When Fe4 Ga1 Ti3(1 1 0) surface (P4/mmm) (10.3 Å thin film) is calculated with SOGGA, the N(E) within ~0.2 eV of E_F is 0.862 states/eV per atom, the spin polarization around the Fermi energy is -45.23 % and the largest on-site spin moment is 1.606 μ_B.